Simulation summary

1. Co(acac)2/SiH(CH₃)₃ thermal ALD process for Co on Co(0001), doses: 10 Pa for 2 s then 100 Pa for 10 s, with 5 s purges, acac: acetylacetonate: a mean-field microkinetic model on r²SCAN+rVV10//rev-vdW-DF2 (worse than guessing on published processes) (remark: this model missed its lab check; the model has no sink for the precursor's carbon, so any that stays limits growth; the precursor may be bound too weakly, as this method favours another spin; saturation is unsure, as dense layers rebuild the surface; no growth of Co, with solid C favoured; that may be false, as this functional puts deposition too far uphill) net Co growth per cycle (200 °C) 0.00 atoms/nm², net Co growth per cycle (300 °C) 0.00 atoms/nm², net Co growth per cycle (400 °C) 0.00 atoms/nm²